Relaxed structures from a DFT study of one triplet O2 molecule in amorphous Y2Si2O7

They can include metastable forms, forms that only their symmetry keeps from distorting, and reference structures, such as a clean host or a free molecule. Many lattices were held, and may come from another functional. Learned potentials proposed many of the starting structures, and made any amorphous part.

A cell of the film with one added O2 (72 O, 20 Si and 20 Y atoms, net moment 2 μB), relaxed in r2SCAN+rVV10:
112
Lattice="11.3825 -0.0127 -0.055 -0.011 11.2241 0.1663 -0.0553 0.1671 11.233" pbc="T T T"
O 5.788 5.309 0.11
O 2.965 2.607 0.245
Si 7.405 5.544 0.229
O 7.974 4.001 0.267
O 1.498 6.495 0.324
Si 1.188 8.108 0.34
O 8.628 9.319 0.416
Y 9.989 3.023 0.572
O 10.959 8.321 0.582
Si 0.304 5.449 0.856
O 0.113 0.899 1.125
O 0.727 3.946 1.193
O 2.101 9.038 1.208
O 3.077 0.253 1.295
Y 4.401 9.578 1.479
O 5.232 2.66 1.699
O 7.766 6.066 1.745
O 4.234 7.191 1.718
O 5.969 11.175 1.752
Y 8.223 11.055 1.974
O 11.037 6.203 2.08
Y 9.245 7.578 2.262
Y 2.332 3.017 2.442
Si 5.69 1.288 2.451
Y 7.078 4.023 2.554
O 9.488 3.289 2.732
Y 1.35 10.542 2.707
O 2.769 5.212 2.811
O 10.221 9.662 2.761
O 7.198 1.719 2.939
Si 4.091 6.175 2.949
O 7.599 9.169 3.107
O 5.336 5.233 3.358
O 3.421 9.636 3.449
O 9.229 0.499 3.764
O 4.932 0.9 3.842
O 0.665 3.473 3.832
O 1.393 8.053 3.769
O 2.242 0.899 3.973
Si 10.455 3.55 4.034
Y 0.952 5.88 3.995
Si 10.065 10.389 4.211
O 3.824 7.084 4.378
Si 2.836 8.452 4.352
O 3.637 3.004 4.514
O 10.281 5.144 4.454
O 8.431 7.174 4.468
Si 7.832 8.662 4.622
Si 3.622 1.393 4.691
O 7.284 3.937 4.726
O 0.185 10.54 4.784
Y 7.893 1.812 5.089
O 9.092 9.588 5.299
O 9.913 2.761 5.372
Y 5.094 4.364 5.443
O 6.533 8.901 5.586
O 10.98 7.778 5.703
Y 8.65 5.315 5.831
O 2.864 8.957 5.893
O 1.348 5.977 6.095
O 3.6 0.831 6.226
O 6.892 0.267 6.323
Y 1.618 10.919 6.334
O 6.224 6.093 6.378
O 10.172 7.615 6.618
O 6.018 2.706 6.783
Y 4.391 7.674 6.854
Si 6.677 9.949 6.878
O 11.344 0.689 7.099
O 3.867 5.246 7.098
O 8.422 3.473 7.429
O 10.611 4.928 7.5
Si 0.774 5.456 7.467
Y 10.492 2.547 7.734
O 0.76 9.314 7.658
O 5.273 9.777 7.683
O 8.212 6.34 7.81
O 7.9 9.392 7.774
Y 9.975 10.284 7.83
Si 6.946 3.275 7.975
Si 6.629 6.107 7.957
Y 5.01 0.878 8.062
O 1.635 4.212 8.088
Si 3.282 4.338 8.313
O 8.978 0.962 8.494
O 3.975 2.891 8.496
O 0.657 6.763 8.52
O 3.043 7.816 8.538
Si 1.491 8.211 8.578
O 6.363 4.643 8.652
O 5.734 7.191 8.733
Y 9.824 6.444 9.186
O 6.794 2.279 9.277
O 9.756 8.663 9.434
Si 7.883 1.033 9.708
O 3.572 5.031 9.758
Y 6.956 8.882 9.814
O 6.843 11.048 9.762
O 10.939 2.256 9.97
O 1.269 8.78 10.067
O 1.685 0.679 10.234
O 4.332 0.965 10.223
O 7.954 6.791 10.434
O 10.664 10.809 10.372
Y 4.887 3.4 10.639
Y 4.153 6.944 10.643
Si 0.165 0.94 10.736
Si 9.973 9.421 10.843
O 10.471 5.343 10.914
O 5.151 8.828 10.922
Si 2.992 1.194 11.093
O 8.485 1.338 11.191

A cell of the film with one added O2 (72 O, 20 Si and 20 Y atoms, net moment 2 μB), relaxed in r2SCAN+rVV10:
112
Lattice="11.3825 -0.0127 -0.055 -0.011 11.2241 0.1663 -0.0553 0.1671 11.233" pbc="T T T"
O 8.462 1.128 -0.007
O 5.612 5.411 0.221
O 1.517 6.436 0.194
O 3.011 2.616 0.297
Y 9.798 3.094 0.292
O 7.59 3.957 0.328
Si 7.24 5.578 0.306
Si 1.134 8.051 0.315
O 8.57 9.366 0.344
O 10.909 8.249 0.583
Si 0.349 5.409 0.853
O 0.709 3.87 1.027
O 3.19 0.126 1.075
O 0.162 0.677 1.094
O 2.069 8.929 1.214
Y 4.398 9.492 1.486
O 5.305 2.542 1.693
O 4.183 7.19 1.731
O 6.049 11.054 1.702
O 7.761 6.037 1.793
Y 8.314 10.946 2.007
O 11.286 6.232 2.104
Si 5.758 1.15 2.422
Y 2.277 3.023 2.392
O 9.376 3.359 2.534
Y 6.986 3.936 2.587
Y 9.366 7.297 2.573
Y 1.343 10.503 2.638
O 2.759 5.2 2.838
O 10.257 9.519 2.847
O 7.239 1.597 2.966
Si 4.06 6.194 2.97
O 7.7 9.108 3.207
O 5.309 5.268 3.405
O 3.361 9.645 3.438
O 2.257 1.017 3.688
O 0.547 3.623 3.658
O 9.299 0.401 3.837
O 4.936 0.71 3.753
Si 10.337 3.719 3.799
O 1.308 8.092 3.832
Y 1.001 5.921 4.048
O 10.091 5.336 4.16
Si 10.15 10.293 4.275
O 3.797 2.917 4.364
O 3.738 7.113 4.384
Si 2.761 8.495 4.375
Si 3.629 1.303 4.525
O 8.381 7.142 4.675
Si 7.875 8.662 4.742
O 0.288 10.567 4.749
O 7.075 3.76 4.776
Y 7.999 1.754 5.083
O 9.815 3.023 5.192
O 9.224 9.495 5.431
Y 5.01 4.381 5.466
O 6.535 9.04 5.603
O 1.814 3.396 5.802
Y 8.611 5.162 5.794
O 2.817 9.016 5.906
O 3.535 0.763 6.064
O 1.163 6.141 6.142
O 1.189 2.424 6.228
O 6.221 6.048 6.329
O 6.722 0.434 6.404
Y 1.528 10.904 6.425
Y 4.329 7.724 6.845
Si 6.562 10.065 6.905
O 3.767 5.514 6.952
O 11.107 0.592 7.074
O 8.102 3.167 7.12
O 10.591 4.813 7.418
Si 0.7 5.478 7.487
O 4.215 3.091 7.609
O 0.638 9.228 7.62
O 5.133 9.875 7.646
O 8.246 6.381 7.681
Y 10.361 2.487 7.837
O 7.763 9.495 7.815
Si 6.657 6.156 7.886
Y 9.88 10.173 7.87
Y 4.962 0.944 7.964
O 1.718 4.367 8.134
Si 3.384 4.427 8.095
O 2.91 7.72 8.511
O 8.872 0.875 8.573
Si 7.633 3.541 8.611
O 0.468 6.732 8.582
O 5.728 7.235 8.634
Si 1.359 8.147 8.574
O 6.498 4.705 8.667
Y 9.697 6.224 9.244
O 6.784 2.315 9.322
O 9.004 3.876 9.381
O 9.654 8.522 9.441
O 3.808 4.853 9.598
Si 7.768 0.962 9.765
Y 6.892 8.874 9.85
O 6.637 11.064 9.789
O 4.251 1.298 9.976
O 10.951 2.126 9.973
O 1.702 0.683 10.148
O 1.219 8.775 10.053
O 10.667 10.686 10.31
O 7.789 6.722 10.418
Y 3.996 6.903 10.599
Si 0.171 0.804 10.709
Y 5.066 3.416 10.753
Si 9.92 9.317 10.824
O 5.026 8.755 10.863
Si 2.994 1.242 11.007
O 10.336 5.464 11.123

A cell of the film with one added O2 (72 O, 20 Si and 20 Y atoms, net moment 2 μB), relaxed in r2SCAN+rVV10:
112
Lattice="11.3825 -0.0127 -0.055 -0.011 11.2241 0.1663 -0.0553 0.1671 11.233" pbc="T T T"
O 5.735 5.331 0.072
O 7.909 4.032 0.191
Si 7.35 5.578 0.161
O 1.497 6.534 0.228
O 2.991 2.643 0.282
Si 1.21 8.156 0.251
O 8.652 9.353 0.331
Y 9.91 3.075 0.486
O 10.989 8.406 0.495
O 10.72 0.821 0.849
Si 0.319 5.498 0.839
O 2.162 9.02 1.15
O 0.75 3.992 1.158
Y 4.467 9.684 1.327
O 3.033 0.292 1.384
O 5.288 2.664 1.697
O 7.754 6.112 1.658
O 4.331 7.267 1.674
O 6.075 11.193 1.732
Y 8.441 11.129 1.901
O 11.12 6.321 2.056
Y 9.244 7.607 2.203
Si 5.825 1.306 2.431
Y 2.45 3.246 2.435
Y 7.106 4.072 2.506
O 0.768 1.463 2.604
O 9.572 3.47 2.658
O 7.357 1.77 2.834
O 2.777 5.392 2.788
O 10.361 9.628 2.782
Y 1.494 10.349 2.823
Si 4.162 6.266 2.904
O 7.763 9.215 3.088
O 5.327 5.218 3.273
O 3.683 9.591 3.355
O 11.346 1.514 3.498
O 1.569 8.227 3.821
O 9.183 0.341 3.91
O 5.139 0.971 3.89
O 0.745 3.788 3.87
Si 10.504 3.765 3.98
Y 0.969 6.089 4.019
O 2.445 0.556 4.186
Si 10.119 10.268 4.263
O 10.281 5.343 4.41
O 3.948 7.103 4.386
O 8.33 7.099 4.379
Si 3.067 8.523 4.357
O 3.606 2.919 4.464
Si 7.877 8.623 4.592
Si 3.762 1.313 4.733
O 7.252 3.938 4.66
O 0.216 10.495 4.871
Y 7.883 1.828 5.053
O 9.906 2.933 5.275
O 9.243 9.343 5.333
Y 5.062 4.363 5.37
O 6.578 8.934 5.528
Y 8.629 5.306 5.767
O 3.062 9.057 5.876
O 1.302 6.177 6.123
O 6.897 0.291 6.284
O 3.729 0.86 6.305
O 6.214 6.065 6.334
Y 1.705 10.925 6.374
O 5.949 2.751 6.707
Si 6.692 9.973 6.826
Y 4.411 7.637 6.859
O 3.858 5.203 7.048
O -0.005 0.732 7.134
O 8.373 3.464 7.336
O 10.582 4.958 7.436
Si 0.741 5.511 7.434
O 0.724 9.234 7.54
Y 10.459 2.571 7.631
O 8.231 6.417 7.699
O 7.927 9.433 7.72
O 5.318 9.745 7.668
Y 10.004 10.276 7.733
Si 6.891 3.293 7.888
Si 6.659 6.123 7.9
O 1.612 4.25 8.017
Y 5 0.843 8.129
Si 3.259 4.332 8.284
O 8.917 0.987 8.387
O 3.946 2.886 8.534
O 3 7.761 8.48
Si 1.453 8.186 8.519
O 6.407 4.671 8.619
O 0.593 6.757 8.559
O 5.738 7.185 8.678
O 6.701 2.283 9.173
Y 9.785 6.399 9.158
O 9.753 8.595 9.343
Si 7.818 1.057 9.596
O 3.552 5.045 9.72
Y 6.941 8.899 9.709
O 6.768 11.072 9.667
O 10.847 2.333 9.842
O 1.306 8.854 9.984
O 10.595 10.785 10.092
O 4.149 0.842 10.241
O 7.891 6.794 10.336
O 1.476 0.747 10.488
Si 11.267 0.945 10.578
Y 4.887 3.423 10.617
Y 4.114 6.97 10.604
Si 9.966 9.411 10.713
O 5.133 8.844 10.8
O 10.428 5.406 10.952
O 8.33 1.421 11.075
Si 2.885 1.216 11.179

A cell of the film with one added O2 (72 O, 20 Si and 20 Y atoms, net moment 2 μB), relaxed in r2SCAN+rVV10:
112
Lattice="11.3825 -0.0127 -0.055 -0.011 11.2241 0.1663 -0.0553 0.1671 11.233" pbc="T T T"
O 8.475 1.108 0.026
O 5.719 5.28 0.112
O 7.895 3.963 0.335
Si 7.336 5.514 0.261
O 2.974 2.552 0.418
O 1.401 6.422 0.404
Si 1.163 8.045 0.395
O 8.601 9.263 0.468
O 10.935 8.28 0.629
Y 9.891 2.97 0.671
Si 0.2 5.422 1.002
O 0.02 0.792 1.202
O 3.103 0.116 1.255
O 2.089 8.945 1.278
O 0.614 3.918 1.369
Y 4.401 9.504 1.536
O 5.303 2.607 1.674
O 4.215 7.143 1.733
O 7.697 6.051 1.772
O 5.996 11.093 1.791
Y 8.261 10.999 2.063
O 10.995 6.231 2.216
Y 9.196 7.552 2.311
Si 5.728 1.238 2.445
Y 2.292 3.03 2.584
Y 7.049 3.99 2.583
Y 1.351 10.493 2.736
O 9.503 3.205 2.836
O 10.251 9.605 2.841
O 7.239 1.664 2.943
O 2.73 5.222 2.901
Si 4.065 6.166 2.994
O 7.667 9.134 3.244
O 5.313 5.213 3.385
O 3.418 9.64 3.498
O 1.37 8.095 3.824
O 9.201 0.374 3.906
O 2.283 0.946 3.897
O 4.97 0.893 3.851
O 0.68 3.441 4.003
Si 10.462 3.499 4.139
Y 0.91 5.923 4.068
Si 10.117 10.305 4.306
O 3.821 7.106 4.405
Si 2.819 8.464 4.404
O 10.281 5.088 4.524
O 8.503 7.108 4.537
O 3.688 2.995 4.561
Si 3.646 1.376 4.684
O 7.308 3.905 4.741
Si 7.927 8.593 4.748
O 0.242 10.578 4.813
Y 7.882 1.768 5.102
O 9.25 9.433 5.441
O 9.888 2.716 5.472
Y 5.173 4.351 5.461
O 6.608 8.843 5.68
Y 8.675 5.277 5.899
O 2.875 8.98 5.939
O 1.118 6.382 6.118
O 3.596 0.799 6.211
O 6.878 0.241 6.325
O 6.343 6.061 6.377
Y 1.617 10.884 6.411
O 6.124 2.694 6.819
Y 4.413 7.69 6.859
Si 6.68 9.941 6.932
O 3.967 5.383 7.014
O 11.345 0.656 7.185
Si 0.727 5.567 7.401
O 10.62 4.921 7.531
O 8.473 3.535 7.59
O 1.753 4.33 7.662
O 0.708 9.262 7.698
O 5.257 9.789 7.699
Y 10.465 2.511 7.787
O 8.28 6.436 7.825
O 7.894 9.425 7.858
Y 9.974 10.248 7.898
Y 5.018 0.902 8.033
Si 6.696 6.146 7.965
Si 6.978 3.296 8.052
Si 3.333 4.422 8.157
O 4.006 2.966 8.35
O 8.918 0.94 8.534
O 3.019 7.788 8.53
O 0.617 6.732 8.616
Si 1.463 8.17 8.614
O 6.395 4.688 8.674
O 5.756 7.218 8.711
O 6.769 2.301 9.348
Y 9.814 6.35 9.289
O 9.734 8.578 9.482
O 3.554 5.048 9.65
Si 7.831 1.016 9.761
O 1.469 3.314 9.83
O 6.763 11.054 9.789
Y 6.937 8.877 9.858
O 10.758 2.157 10.076
O 0.991 4.416 10.063
O 1.299 8.72 10.125
O 4.236 1.062 10.156
O 1.604 0.697 10.315
O 7.883 6.738 10.444
O 10.623 10.733 10.392
Y 4.822 3.392 10.623
Y 4.122 6.936 10.625
Si 0.069 0.872 10.815
O 5.117 8.8 10.936
Si 9.939 9.347 10.883
Si 2.956 1.161 11.136
O 10.286 5.344 11.144

A cell of the film with one added O2 (72 O, 20 Si and 20 Y atoms, net moment 2 μB), relaxed in r2SCAN+rVV10:
112
Lattice="11.1289 -0.1791 0.0739 -0.1828 11.2254 0.2888 0.0682 0.2867 11.6338" pbc="T T T"
Si 10.927 10.027 0.626
O 3.469 1.232 0.753
O 4.999 6.877 0.806
O 6.128 3.544 0.98
Si 7.651 4.043 0.997
O 0.519 7.335 1.048
O 1.298 10.455 1.046
O 8.543 2.761 1.542
O 7.412 8.452 1.58
O 3.278 8.726 1.682
O 7.961 5.387 1.783
Y 5.384 1.509 1.886
Y 9.34 7.097 1.854
O 10.127 9.396 1.913
O 10.819 1.806 1.97
O 3.566 3.81 2.077
Si 4.181 7.462 2.052
O 5.658 10.513 2.162
Y 1.935 2.018 2.276
Si 6.421 9.199 2.607
O 1.115 4.423 2.685
Si 9.477 2.185 2.752
O 3.234 6.359 2.753
Y 1.376 8.779 2.87
Si 2.664 4.825 2.977
O 5.361 7.977 3.131
O 3.793 1.209 3.319
O 8.756 0.865 3.377
O 10.887 7.123 3.53
O 0.711 10.919 3.737
Y 9.649 10.239 3.919
O 9.611 3.156 4.042
O 7.274 9.453 4.026
O 8.439 6.887 4.179
O 1.176 2.141 4.443
O 6.356 1.97 4.639
O 2.677 4.615 4.589
O 2.474 8.593 4.697
Si 1.02 0.583 4.84
Y 0.372 4.215 4.84
Y 6.297 6.634 4.78
Si 9.918 7.109 4.831
O 5.836 4.653 5.144
Y 4.294 0.815 5.343
O 10.047 8.632 5.424
Y 8.739 1.678 5.538
O 10.65 0.178 5.557
Si 6.94 9.728 5.611
Si 6.117 3.176 5.722
O 10.398 5.92 5.83
O 4.398 7.077 5.852
O 5.502 10.293 5.932
Si 3.052 8.047 6.091
O 2.025 11.286 6.057
O 8.1 10.658 6.184
O 7.038 8.222 6.345
O 4.731 2.81 6.544
Y 3.436 5.084 6.539
O 7.46 3.062 6.669
O 2.052 6.916 6.772
O 10.225 2.822 6.874
O 1.193 4.444 7.151
O 3.344 9.151 7.254
Y 9.885 9.822 7.382
O 4.249 0.435 7.63
O 1.397 1.818 7.716
Y 0.111 6.638 7.729
Si 0.462 3.087 7.782
O 7.049 6.042 7.807
Si 7.626 7.568 7.806
O 9.208 7.738 7.796
Y 5.165 9.822 8.2
O 4.601 5.032 8.315
O 0.523 9.127 8.334
Y 2.067 11.111 8.293
Y 8.722 3.441 8.58
O 6.539 0.454 8.798
Y 4.998 2.181 8.814
Si 6.063 5.225 8.906
O 6.924 8.487 8.917
O 9.6 11.152 9.007
O 6.633 3.727 9.124
O 9.615 5.488 9.108
O 10.959 3.197 9.316
O 3.325 6.979 9.37
O 4.261 7.77 9.423
O 3.026 1.03 9.932
Si 0.887 8.884 9.912
Si 9.253 0.38 10.143
O 0.815 7.245 10.056
O 8.797 1.922 10.191
O 2.307 9.598 10.152
O 6.08 6.006 10.325
O 3.917 3.37 10.453
Si 6.343 11.221 10.646
Si 9.42 5.734 10.681
O 5.385 9.854 10.697
Si 2.927 2.233 11.019
O 10.882 9.34 10.953
O 7.846 10.67 11.035
O 8.479 4.452 11.128
Y 6.747 7.991 11.146
O 5.773 1.115 11.208
O 8.871 7.149 11.192
O 10.422 0.423 11.347
Y 10.538 2.836 11.468
O 10.796 5.297 11.548
O 1.533 2.761 11.59
Si 0.992 6.52 11.599
O 2.403 5.832 11.665
Y 4.431 5.073 11.764
Y 3.473 10.625 11.803

A cell of the film with one added O2 (72 O, 20 Si and 20 Y atoms, net moment 2 μB), relaxed in r2SCAN+rVV10:
112
Lattice="11.1289 -0.1791 0.0739 -0.1828 11.2254 0.2888 0.0682 0.2867 11.6338" pbc="T T T"
Si 10.924 10.061 0.572
O 3.496 1.263 0.668
O 4.993 6.834 0.864
O 6.034 3.566 0.962
Si 7.577 4.025 1.002
O 0.479 7.338 0.975
O 1.292 10.519 1.014
O 8.382 2.697 1.597
O 7.398 8.419 1.552
O 3.343 8.802 1.655
Y 5.466 1.45 1.767
O 7.925 5.373 1.758
Y 9.279 7.129 1.817
O 10.088 9.436 1.814
O 10.807 2.046 1.991
O 3.197 3.888 2.099
O 0.669 4.872 2.092
Si 4.205 7.516 2.074
Y 1.966 1.854 2.216
O 5.744 10.515 2.169
Si 6.456 9.173 2.62
O 3.124 6.489 2.712
Si 9.402 2.159 2.772
O 10.742 4.941 2.766
Y 1.457 8.787 2.851
O 3.862 1.231 3.221
O 5.375 7.999 3.159
O 8.832 0.752 3.337
Si 3.262 4.944 3.332
O 10.792 7.452 3.532
O 0.735 10.964 3.683
Y 9.699 10.12 3.89
O 7.344 9.444 4.005
O 9.453 3.068 4.112
O 8.398 6.877 4.069
O 4.627 4.921 4.182
O 1.112 2.18 4.371
O 2.076 4.798 4.43
O 6.433 1.956 4.699
O 2.458 8.639 4.724
Si 1.008 0.619 4.808
Y 6.234 6.346 4.76
Si 9.814 7.16 4.808
Y 0.098 4.131 5.049
Y 4.386 0.843 5.248
O 9.882 8.622 5.527
O 10.665 0.127 5.552
Y 8.676 1.516 5.58
O 6.853 4.543 5.622
Si 6.929 9.626 5.579
O 2.265 0.155 5.675
O 10.332 5.952 5.761
O 5.475 10.211 5.841
Si 6.265 3.092 5.884
O 4.351 7.063 5.867
Si 3.021 8.033 6.11
O 8.025 10.581 6.248
O 7.012 8.131 6.311
O 4.716 2.96 6.444
Y 3.332 5.074 6.404
O 1.972 6.914 6.74
O 10.114 2.807 6.88
O 7.274 2.413 7.04
O 1.061 4.415 7.179
O 3.301 9.121 7.301
Y 9.817 9.835 7.435
O 4.288 0.473 7.496
O 1.278 1.773 7.671
Y 0.041 6.654 7.694
Si 0.353 3.042 7.808
Si 7.577 7.568 7.812
O 7.008 6.066 7.911
O 9.162 7.753 7.886
Y 5.163 9.812 8.11
O 4.436 5.231 8.205
Y 2.1 11.124 8.183
O 0.533 9.22 8.264
Y 8.563 3.386 8.629
O 6.483 0.331 8.815
Y 5.069 2.131 8.752
Si 5.873 5.32 8.871
O 6.841 8.501 8.898
O 9.495 11.245 8.99
O 6.47 3.832 9.112
O 9.56 5.431 9.062
O 10.843 3.109 9.331
O 3.036 1.036 9.842
Si 0.919 8.932 9.822
O 0.783 7.299 9.942
O 2.362 9.584 10.075
Si 9.18 0.399 10.157
O 8.659 1.918 10.274
O 5.831 6.079 10.304
O 3.902 3.385 10.368
Si 9.357 5.71 10.626
O 5.341 9.761 10.727
Si 6.311 11.111 10.653
Si 2.919 2.243 10.93
O 10.932 9.405 10.876
O 7.829 10.619 11.048
O 8.431 4.427 11.134
O 8.81 7.123 11.141
Y 6.685 7.942 11.143
O 5.752 1.04 11.181
O 10.396 0.46 11.318
O 10.768 5.312 11.439
O 1.511 2.716 11.539
Y 10.496 2.835 11.455
O 2.34 5.865 11.489
Si 0.942 6.57 11.467
Y 4.303 5.095 11.748
Y 3.456 10.633 11.725

A cell of the film with one added O2 (72 O, 20 Si and 20 Y atoms, net moment 2 μB), relaxed in r2SCAN+rVV10:
112
Lattice="11.1289 -0.1791 0.0739 -0.1828 11.2254 0.2888 0.0682 0.2867 11.6338" pbc="T T T"
O 5.923 0.433 0.099
Si 0.08 10.367 0.512
O 3.678 1.436 0.66
O 4.921 6.635 0.928
O 0.657 7.304 1.014
O 1.555 10.85 0.95
O 5.914 3.659 1.102
Si 7.489 3.949 1.27
O 6.21 8.952 1.37
O 8.471 9.279 1.381
O 3.39 8.778 1.655
O 10.657 2.23 1.802
O 8.29 10.426 1.812
O 8.006 2.489 1.872
O 2.831 3.963 1.872
O 10.688 9.482 1.944
Y 5.52 1.554 2.049
Y 1.939 1.785 2.105
Y 9.92 6.255 2.147
Si 4.121 7.404 2.07
O 7.952 5.182 2.157
O 0.5 5.06 2.749
O 2.874 6.53 2.655
Si 9.365 2.199 2.765
Si 2.148 5.051 2.842
Y 1.56 8.815 2.939
Si 5.939 9.286 2.898
O 5.224 10.668 3.221
O 3.72 1.494 3.287
O 5.16 7.826 3.319
O 9.069 0.765 3.466
O 10.996 7.403 3.703
O 0.854 10.944 3.737
Y 9.802 10.072 3.866
O 7.236 9.161 4.008
O 9.442 3.157 4.083
O 8.659 6.628 4.241
O 1.013 2.165 4.274
O 2.358 4.701 4.405
O 6.403 1.862 4.454
Y 6.452 6.55 4.733
Si 1.047 0.645 4.82
Y 0.222 4.149 4.878
O 5.879 4.566 4.949
O 2.54 8.632 4.871
Si 10.016 7.121 4.983
Y 4.416 0.523 5.071
Si 6.088 3.067 5.514
O 9.916 8.63 5.536
O 10.748 0.093 5.599
Y 8.796 1.529 5.568
Si 7.059 9.534 5.62
O 2.293 0.276 5.748
O 4.45 6.963 5.843
O 10.546 5.932 5.956
O 5.61 10.049 5.971
O 4.634 2.739 6.207
Y 3.5 4.962 6.24
Si 3.136 7.946 6.215
O 8.139 10.567 6.176
O 7.239 8.049 6.348
O 7.319 2.91 6.626
O 10.235 2.777 6.874
O 1.349 4.228 6.923
O 2.122 6.809 6.89
O 4.421 0.442 7.403
O 3.491 9.023 7.394
Y 9.973 9.742 7.445
Si 0.497 3.087 7.751
O 7.073 5.966 7.798
Y 0.265 6.231 7.91
Si 7.744 7.466 7.868
O 9.334 7.644 7.929
O 4.663 4.802 8.042
O 1.269 1.755 8.072
Y 5.28 9.86 8.214
Y 2.238 11.157 8.236
O 0.727 9.383 8.318
Y 5.002 2.341 8.474
Y 8.624 3.534 8.47
Si 5.976 5.227 8.846
O 6.97 8.397 8.928
O 9.639 11.228 8.9
O 6.495 0.775 9.011
O 11.072 3.782 9.094
O 6.646 3.794 9.232
O 9.263 5.513 9.314
O 3.362 0.982 9.832
Si 1.099 8.984 9.844
O 0.791 7.359 9.934
O 9.076 2.056 10.041
Si 9.393 0.461 10.058
O 2.57 9.546 10.146
O 3.944 3.406 10.223
O 5.737 6.103 10.184
O 5.463 9.891 10.511
Si 6.424 11.256 10.725
Si 3.088 2.21 10.867
Si 9.168 5.725 10.882
O 0.046 9.645 10.878
O 7.972 10.764 10.878
Y 6.569 7.955 11.209
O 10.528 0.484 11.302
O 1.604 2.608 11.333
Y 10.716 2.976 11.265
O 2.292 5.774 11.281
Si 0.976 6.598 11.428
O 8.444 4.363 11.486
O 8.633 7.077 11.542
O 10.708 5.427 11.56
Y 4.242 5 11.716
Y 3.704 10.675 11.8

A cell of the film with one added O2 (72 O, 20 Si and 20 Y atoms, net moment 2 μB), relaxed in r2SCAN+rVV10:
112
Lattice="11.1289 -0.1791 0.0739 -0.1828 11.2254 0.2888 0.0682 0.2867 11.6338" pbc="T T T"
O 5.811 0.625 0.108
Si 10.835 10.624 0.481
O 3.483 1.478 0.609
O 4.731 6.97 0.716
O 1.2 11.171 0.884
O 5.848 3.805 1.034
O 6.654 9.099 1.293
Si 7.369 4.108 1.376
O 9.077 8.371 1.447
O 0.518 7.261 1.482
O 10.437 2.207 1.563
O 9.847 10.496 1.736
O 3.091 8.874 1.818
O 3.352 3.892 1.857
Y 5.269 1.737 2.019
Y 1.727 1.969 1.969
Si 4.004 7.56 2.011
O 7.878 2.693 2.05
O 7.676 5.405 2.303
O 0.928 4.546 2.52
Y 10.011 5.572 2.606
O 9.344 7.981 2.616
Si 9.338 2.346 2.749
O 2.998 6.472 2.7
Si 6.048 9.399 2.722
Si 2.504 4.883 2.785
O 5.269 10.741 3.045
O 5.198 7.96 3.103
O 3.44 1.341 3.228
Y 1.398 8.412 3.38
O 9.1 1.048 3.7
O 9.713 3.614 3.723
O 0.73 10.589 3.728
O 7.224 9.178 3.933
Y 9.596 10.182 3.853
O 0.883 1.966 4.134
O 6.103 1.969 4.206
O 0.183 6.474 4.191
Y 6.622 6.507 4.337
O 2.643 4.557 4.357
O 8.775 6.328 4.628
Si 1.066 0.443 4.686
Y 0.529 4.067 4.853
O 5.904 4.636 4.897
Y 4.363 0.619 5.022
O 2.54 8.526 5.091
Si 6.163 3.099 5.356
Si 10.157 6.754 5.362
O 10.342 8.38 5.385
Si 6.994 9.493 5.544
O 2.275 0.167 5.691
O 4.563 6.992 5.837
Y 9.032 1.304 5.941
O 10.619 11.177 5.86
O 5.676 10.23 5.998
O 8.281 10.345 5.952
Y 3.744 4.946 6.191
O 7.116 7.99 6.203
O 4.814 2.809 6.251
O 7.535 2.934 6.263
Si 3.271 7.874 6.381
O 10.436 5.718 6.61
O 10.415 2.844 6.771
O 1.75 3.831 6.768
O 2.293 6.689 7.052
Y 10.042 9.592 7.33
O 4.287 0.546 7.363
O 3.551 9 7.538
Si 0.674 3.001 7.667
O 7.148 5.954 7.825
Si 7.568 7.537 7.761
O 9.132 7.749 7.899
Y 8.709 4.028 7.977
O 9.346 0.115 8.116
O 1.018 1.519 8.081
O 4.646 4.879 8.134
Y 0.591 6.165 8.285
Y 5.291 10.078 8.253
Y 2.186 11.093 8.253
Y 4.925 2.404 8.488
O 0.587 9.349 8.532
O 6.727 8.43 8.795
O 0.356 4.034 8.9
Si 6.028 5.21 8.853
O 6.334 0.818 9.003
O 6.762 3.773 9
O 9.083 2.36 9.457
O 9.559 5.41 9.482
Si 9.218 0.745 9.603
O 3.22 1.097 9.797
Si 0.88 9.102 10.112
O 3.908 3.498 10.232
O 5.851 6.064 10.205
O 0.693 7.472 10.305
O 2.353 9.689 10.331
Si 6.512 0.174 10.493
O 5.379 10.02 10.597
O 10.512 0.779 10.685
Si 2.961 2.339 10.825
O 7.948 11.123 10.793
Y 10.583 3.107 11.013
Si 9.156 5.815 10.97
Y 6.509 8.085 11.119
O 8.484 7.203 11.235
O 10.911 9.557 11.182
O 1.518 2.884 11.282
Y 4.256 5.168 11.613
O 2.214 5.901 11.581
O 8.41 4.512 11.66
O 10.615 5.538 11.83
Si 0.878 6.693 11.794
Y 3.434 10.806 11.915
